We ran r2SCAN+D3(BJ) on S<sub>2</sub>As<sub>2</sub>O<sub>9</sub> in P2<sub>1</sub>/c and found that its unit-cell edge length a is 6.705 Å, its b lattice parameter is 6.592 Å, its length of lattice vector c is 16.26 Å, its ρ<sub>calc</sub> is 3.315 g cm⁻³, its nearest-neighbor distance averaged over all atoms is 1.542 Å and its conventional unit cell angle β is 93.36 °. Experiment gives unstrained PtF4 (Fdd2) a density of 7.08 g/cm³. When platinum tetrafluoride (PtF<sub>4</sub>) in I4<sub>1</sub>md (+0.75% strain applied along the [110] axis) is calculated with PBEsol, the unit-cell edge length a is 6.665 Å, the length of lattice vector c is 5.835 Å, the ρ<sub>calc</sub> is 6.948 g cm⁻³ and the nearest-neighbor distance averaged over all atoms is 1.907 Å. In experiments on MoTaN (Z phase, filled θ-CuTi type, P4/nmm) at ambient pressure, a = 3.081, c = 7.8 Å. We ran r2SCAN on MoTaN in P4/nmm (P = 1.5 GPa) and found that its unit-cell edge length a is 3.077 Å, its length of lattice vector c is 7.816 Å, its ρ<sub>calc</sub> is 13.06 g cm⁻³, its nearest-neighbor distance averaged over all atoms is 2.193 Å, its shortest Mo–neighbor distance in the first coordination shell is 2.188 Å and its distance from Mo to its farthest first-shell neighbor is 2.188 Å. We ran r2SCAN on ZnNiPt<sub>3</sub> in Cmcm (without spin polarization) and found that its unit-cell edge length a is 3.895 Å, its b lattice parameter is 18.35 Å, its length of lattice vector c is 3.901 Å, its ρ<sub>calc</sub> is 16.91 g cm⁻³ and its nearest-neighbor distance averaged over all atoms is 2.622 Å. When unstrained InSe (hexagonal, P63/mmc) is measured, the density is 5.55 g/cm³. When unstrained InSe (β, P63/mmc) is measured, a = 4, c = 16.62 Å (exfoliated flakes, X-ray diffraction). When β-InSe in P63/mmc (+2% uniaxial strain along [0001]) is calculated with r2SCAN+D3(BJ), the unit-cell edge length a is 4.013 Å, the length of lattice vector c is 17.30 Å, the ρ<sub>calc</sub> is 5.336 g cm⁻³, the nearest-neighbor distance averaged over all atoms is 2.644 Å, the shortest Se–neighbor distance in the first coordination shell is 2.644 Å and the distance from Se to its farthest first-shell neighbor is 2.644 Å. When HfVO4 in C2/m is calculated with r2SCAN, the unit-cell edge length a is 12.67 Å, the b lattice parameter is 3.856 Å, the length of lattice vector c is 6.638 Å, the ρ<sub>calc</sub> is 6.294 g cm⁻³, the nearest-neighbor distance averaged over all atoms is 1.885 Å and the conventional unit cell angle β is 107.3 °. When Ru6CuRhAl16 in C2/m (+2% biaxial strain in the (001) plane) is calculated with r2SCAN, the unit-cell edge length a is 10.10 Å, the b lattice parameter is 8.577 Å, the length of lattice vector c is 8.819 Å, the ρ<sub>calc</sub> is 5.925 g cm⁻³, the nearest-neighbor distance averaged over all atoms is 2.578 Å and the shortest Cu–neighbor distance in the first coordination shell is 2.573 Å. When Bi<sub>2</sub>TeO<sub>6</sub> in Aea2 (biaxial ε<sub>∥</sub> = +0.75%, (001) plane) is calculated with r2SCAN, the unit-cell edge length a is 5.425 Å, the b lattice parameter is 16.82 Å, the length of lattice vector c is 5.374 Å, the ρ<sub>calc</sub> is 8.689 g cm⁻³, the nearest-neighbor distance averaged over all atoms is 2.047 Å and the shortest O–neighbor distance in the first coordination shell is 1.874 Å. We ran r2SCAN on Cu<sub>2</sub>Sr<sub>3</sub>O<sub>5</sub> in Immm and found that its unit-cell edge length a is 3.490 Å, its b lattice parameter is 3.927 Å, its length of lattice vector c is 20.46 Å, its ρ<sub>calc</sub> is 5.565 g cm⁻³ and its nearest-neighbor distance averaged over all atoms is 2.135 Å. When Al<sub>3</sub>Ga<sub>2</sub>Sc<sub>3</sub>P<sub>8</sub> in Cmm2 (biaxial ε<sub>∥</sub> = -0.8%, (001) plane) is calculated with r2SCAN, the unit-cell edge length a is 7.850 Å, the b lattice parameter is 7.854 Å, the length of lattice vector c is 11.58 Å, the ρ<sub>calc</sub> is 2.805 g cm⁻³, the nearest-neighbor distance averaged over all atoms is 2.407 Å and the shortest Al–neighbor distance in the first coordination shell is 2.368 Å. We ran r2SCAN on MoRu6 in C2/m (-0.8% biaxial strain in the (001) plane) and found that its unit-cell edge length a is 8.485 Å, its b lattice parameter is 3.776 Å, its length of lattice vector c is 6.082 Å, its ρ<sub>calc</sub> is 12.10 g cm⁻³, its nearest-neighbor distance averaged over all atoms is 2.664 Å and its shortest Mo–neighbor distance in the first coordination shell is 2.687 Å. When IrBaGeO<sub>6</sub> in P312 (biaxial ε<sub>∥</sub> = +2%, (0001) plane) is calculated with r2SCAN, the unit-cell edge length a is 5.230 Å, the length of lattice vector c is 5.686 Å, the ρ<sub>calc</sub> is 6.141 g cm⁻³, the nearest-neighbor distance averaged over all atoms is 2.013 Å, the shortest Ba–neighbor distance in the first coordination shell is 2.692 Å and the distance from Ba to its farthest first-shell neighbor is 2.692 Å. When CaZn3O4 in P1 is calculated with PBEsol, the unit-cell edge length a is 3.373 Å, the b lattice parameter is 5.767 Å, the length of lattice vector c is 6.294 Å, the ρ<sub>calc</sub> is 4.776 g cm⁻³ and the nearest-neighbor distance averaged over all atoms is 1.995 Å. We ran PBEsol on LaMnRuP2 in F222 and found that its unit-cell edge length a is 5.647 Å, its b lattice parameter is 10.11 Å, its length of lattice vector c is 16.94 Å, its ρ<sub>calc</sub> is 7.351 g cm⁻³ and its nearest-neighbor distance averaged over all atoms is 2.415 Å. When Nb2WCo4Ag in Pmmm (+1.5% uniaxial strain along [100]) is calculated with r2SCAN, the unit-cell edge length a is 3.784 Å, the b lattice parameter is 3.802 Å, the length of lattice vector c is 7.472 Å, the ρ<sub>calc</sub> is 11.02 g cm⁻³, the nearest-neighbor distance averaged over all atoms is 2.580 Å and the shortest Co–neighbor distance in the first coordination shell is 2.525 Å. We ran r2SCAN on TiZrGe in P-62m (P = 10 GPa) and found that its unit-cell edge length a is 7.169 Å, its length of lattice vector c is 3.524 Å, its ρ<sub>calc</sub> is 6.724 g cm⁻³, its nearest-neighbor distance averaged over all atoms is 2.684 Å, its shortest Zr–neighbor distance in the first coordination shell is 2.601 Å and its distance from Zr to its farthest first-shell neighbor is 2.660 Å. When AlNi<sub>7</sub>Ge<sub>2</sub> in I4/mmm (biaxial ε<sub>∥</sub> = +0.75%, (001) plane) is calculated with r2SCAN, the unit-cell edge length a is 3.715 Å, the length of lattice vector c is 17.85 Å, the ρ<sub>calc</sub> is 7.862 g cm⁻³, the nearest-neighbor distance averaged over all atoms is 2.358 Å, the shortest Al–neighbor distance in the first coordination shell is 2.477 Å and the distance from Al to its farthest first-shell neighbor is 2.627 Å. We ran r2SCAN+D3(BJ) on MoNbSe<sub>4</sub> in P-3m1 and found that its unit-cell edge length a is 3.380 Å, its length of lattice vector c is 25.80 Å, its ρ<sub>calc</sub> is 6.570 g cm⁻³, its nearest-neighbor distance averaged over all atoms is 2.561 Å, its shortest Mo–neighbor distance in the first coordination shell is 2.542 Å and its distance from Mo to its farthest first-shell neighbor is 2.543 Å. We ran r2SCAN+D3(BJ) on Nb<sub>2</sub>PdS<sub>6</sub> in C2/m (biaxial ε<sub>∥</sub> = +1.2%, (010) plane) and found that its unit-cell edge length a is 11.95 Å, its b lattice parameter is 3.267 Å, its length of lattice vector c is 10.06 Å, its ρ<sub>calc</sub> is 4.545 g cm⁻³, its nearest-neighbor distance averaged over all atoms is 2.405 Å and its shortest Pd–neighbor distance in the first coordination shell is 2.336 Å. When Cu<sub>9</sub>Ca<sub>2</sub>Sr in R-3m (biaxial ε<sub>∥</sub> = -2%, (0001) plane) is calculated with r2SCAN, the unit-cell edge length a is 5.139 Å, the length of lattice vector c is 25.28 Å, the ρ<sub>calc</sub> is 6.373 g cm⁻³, the nearest-neighbor distance averaged over all atoms is 2.640 Å, the shortest Ca–neighbor distance in the first coordination shell is 2.995 Å and the distance from Ca to its farthest first-shell neighbor is 3.598 Å. We ran r2SCAN+D3(BJ) on C6H4S4 in P21/c (at 1.5 GPa) and found that its unit-cell edge length a is 13.31 Å, its b lattice parameter is 3.739 Å, its length of lattice vector c is 17.54 Å, its ρ<sub>calc</sub> is 1.954 g cm⁻³, its nearest-neighbor distance averaged over all atoms is 1.305 Å and its shortest C–neighbor distance in the first coordination shell is 1.079 Å. We ran r2SCAN on Ti2CoIrGe2 in Pmc21 and found that its unit-cell edge length a is 3.835 Å, its b lattice parameter is 7.200 Å, its length of lattice vector c is 6.263 Å, its ρ<sub>calc</sub> is 9.450 g cm⁻³ and its nearest-neighbor distance averaged over all atoms is 2.466 Å. When Al<sub>2</sub>Mn<sub>2</sub>La<sub>2</sub>C in C2/m (FM spin arrangement) is calculated with PBEsol, the unit-cell edge length a is 11.25 Å, the b lattice parameter is 4.154 Å, the length of lattice vector c is 7.469 Å, the ρ<sub>calc</sub> is 5.706 g cm⁻³, the nearest-neighbor distance averaged over all atoms is 2.268 Å and the conventional unit cell angle β is 130.9 °. When NiCo<sub>2</sub>Ru in Cm (biaxial ε<sub>∥</sub> = +1.5%, (010) plane) is calculated with PBEsol, the unit-cell edge length a is 8.410 Å, the b lattice parameter is 2.487 Å, the length of lattice vector c is 4.409 Å, the ρ<sub>calc</sub> is 10.15 g cm⁻³, the nearest-neighbor distance averaged over all atoms is 2.483 Å and the shortest Co–neighbor distance in the first coordination shell is 2.479 Å.